Simulation summary

Formula; Theory; Density of states within about 0.2 eV of the Fermi level [states/eV per atom]; Mean Fermi velocity [10⁵ m/s]
L12 TaCo3; WC; 1.002; 2.510